Calculated properties

Si(100)(2×1) with two H atoms per dimer (one on each Si), etch step (*Si)2(*SiH)Si• + XeF2(g) → (*Si)2(*SiH)SiF + XeF(g) (the dangling bond taking F from XeF2), computational cell spanning 1.18 nm² in the surface plane
functional: r2SCAN+rVV10
remark: its k-points omit Γ, so the gap may be too wide
calculated pre-reaction bandgap of the thin slab with surface states: 1.12 eV

SiO$_{2}$(101) (α-cristobalite, 4.9 single silanols/nm²), reaction Ta-O-H* + SiCl4 → Ta-O-SiCl3* + HCl (next cycle's ligand exchange; following O-H* + TaCl5 → O-TaCl4* + HCl and then O-TaCl4* + H2O → O-TaCl3(OH)* + HCl and then O-TaCl3(OH)* + H2O → O-TaCl2(OH)2* + HCl and then O-TaCl2(OH)2* + H2O → O-TaCl(OH)3* + HCl and then O-TaCl(OH)3* + H2O → O-Ta(OH)4* + HCl; the grafted Ta is bonded to one O and one OH of the surface), calculated in a cell of 1.63 square nanometers
functional: HSE06-D3(BJ)//r2SCAN+rVV10
calculated pre-reaction bandgap of the thin slab with surface states included: 6.96 eV
vacuum-referenced highest occupied level of the unreacted slab: -8.42 eV
lowest unoccupied energy level of the starting slab with respect to vacuum: -1.46 eV
calculated gap between the highest occupied and lowest unoccupied levels of the reacted thin slab (surface states included, any gaseous product removed): 6.64 eV
ε$_{HOMO}$ of the product slab relative to the vacuum level after removal of any volatile product: -8.88 eV
lowest unoccupied orbital energy of the slab on the vacuum scale after the step, once any gaseous product has left: -2.24 eV

Si$_{0.5}$Ge$_{0.5}$(100) p(2×2), clean, with buckled (asymmetric) dimers, etch step (*Ge)2(*SiF)GeF → (*Ge)2GeF2 + *Si (F moving from its neighbour; once the site has reacted with 1 F2), computational cell spanning 1.22 nm² in the surface plane
functional: HSE06-D3(BJ)//r2SCAN+rVV10
remark: its k-points omit Γ, so the gap may be too wide; one random arrangement of the alloy
calculated pre-reaction bandgap of the thin slab with surface states: 1.04 eV
vacuum-aligned HOMO level of the starting slab: -5.90 eV
pre-reaction lowest unoccupied energy level of the slab with respect to vacuum: -4.86 eV
calculated energy gap E$_{g}$ of the thin slab with its surface states at the transition state: 0.96 eV
calculated gap between the highest occupied and lowest unoccupied levels of the thin slab with adsorbed products, including surface states: 0.84 eV